| Crystal | Symmetry | Case | Theory | Remark | Result |
|---|---|---|---|---|---|
| Pt2Pd4GeSi2 | Amm2 | (110) surface, 6.9 Å film | DFT-PBE | - | electronic density of states near the Fermi level (within about 0.2 eV) 0.327 states/eV per atom |
| PdPtSi2 | Pmn21 | (100) facet, 5.3 Å thick film | DFT (LDA) | - | electronic density of states near the Fermi level (within about 0.2 eV) 0.430 states/eV per atom |
| Al2Ru4TaTi | R-3m | (11-20) facet, 6.4 Å thick film | DFT (r2SCAN) | - | electronic density of states near the Fermi level (within about 0.2 eV) 0.584 states/eV per atom |
| Pt2LaGeSi | - | (010)-oriented film, ~11 Å thick ({100} of the parent tetragonal lattice), outermost La replaced by Lu | r²SCAN+SOC | - | electronic density of states near the Fermi level (within about 0.2 eV) 0.443 states/eV per atom |
| Pt2Mo-type Ni2Mo | Immm | (110) facet, 4.2 Å thick film | DFT-PBE | - | electronic density of states near the Fermi level (within about 0.2 eV) 0.976 states/eV per atom |
| CoMnV2 | P4/mmm | (110) facet, 8.1 Å thick film | DFT-PBEsol | - | electronic density of states near the Fermi level (within about 0.2 eV) 0.917 states/eV per atom; spin polarization ratio near the Fermi energy 24.16 %; maximum local spin moment 0.834 Bohr magnetons |
| rock-salt HfN | Fm-3m | (001) facet, 20.4 Å thick film | DFT-PBE | - | electronic density of states near the Fermi level (within about 0.2 eV) 0.325 states/eV per atom |
| NiSi | - | (001)-oriented film, thickness ~8 Å, Pd replacing the outermost Ni atoms | DFT-PBEsol | - | electronic density of states near the Fermi level (within about 0.2 eV) 0.412 states/eV per atom |
| C49-TiSi2 | - | (001) facet, 5.3 Å thick film | DFT-PBE | - | electronic density of states near the Fermi level (within about 0.2 eV) 0.524 states/eV per atom |
| Al | - | (110)-oriented film, thickness ~10 Å, Co replacing the outermost Al atoms | DFT-PBE | - | electronic density of states near the Fermi level (within about 0.2 eV) 0.618 states/eV per atom |
| ordered PdGe0.5Si0.5 | Pmn21 | (100) facet, 6.9 Å thick film | WC | - | electronic density of states near the Fermi level (within about 0.2 eV) 0.351 states/eV per atom |
| marcasite-type CuSe2 | - | (100) facet, 7.5 Å thick film | DFT-PBEsol | - | electronic density of states near the Fermi level (within about 0.2 eV) 0.595 states/eV per atom |
| theta-CuAl2 | I4/mcm | (100) facet, 6.1 Å thick film | DFT (r2SCAN) | - | electronic density of states near the Fermi level (within about 0.2 eV) 0.413 states/eV per atom |
| PdCo2 | P63/mmc | - | DFT-PBEsol | - | electronic density of states near the Fermi level (within about 0.2 eV) 1.238 states/eV per atom; spin polarization ratio near the Fermi energy -78.57 %; maximum local spin moment 1.895 Bohr magnetons |
| Ni2CuSn | Ama2 | (100) surface, 4.2 Å film | DFT (r2SCAN) | doubtful | electronic density of states near the Fermi level (within about 0.2 eV) 0.603 states/eV per atom |
| ordered W0.5Mo0.5Si2 | - | (100)-oriented film, ~8 Å slab cut parallel to the {001} planes of the tetragonal parent structure | DFT-PBE | - | electronic density of states near the Fermi level (within about 0.2 eV) 0.559 states/eV per atom |
| ordered W0.4Mo0.6 | C2/m | (100) facet, 19.4 Å thick film | DFT (LDA) | - | electronic density of states near the Fermi level (within about 0.2 eV) 0.685 states/eV per atom |
| ZnSiP2 | R3m | (11-20) surface, 5.7 Å film | DFT-PBEsol | - | electronic density of states near the Fermi level (within about 0.2 eV) 0.391 states/eV per atom |
| TiNbC2 | R-3m | (11-20) surface, 6.2 Å film | DFT-PBE | - | electronic density of states near the Fermi level (within about 0.2 eV) 0.549 states/eV per atom |
| TaSi | P63/mmc | - | DFT (LDA) | - | electronic density of states near the Fermi level (within about 0.2 eV) 0.815 states/eV per atom |
| SnTiS2Se2 | P2/m | - | DFT (LDA) | - | electronic density of states near the Fermi level (within about 0.2 eV) 0.281 states/eV per atom |
| Ta2HfGe6 | C222 | (001) facet, 6.8 Å thick film | DFT (r2SCAN) | - | electronic density of states near the Fermi level (within about 0.2 eV) 0.678 states/eV per atom |
| Sr2Pt2Cd | Immm | (100) surface, 4.5 Å film | DFT (r2SCAN) | - | electronic density of states near the Fermi level (within about 0.2 eV) 0.332 states/eV per atom |
| VS2 | P-3m1 | isolated sheet, 2-layer-thick film | DFT (LDA) | - | electronic density of states near the Fermi level (within about 0.2 eV) 0.689 states/eV per atom |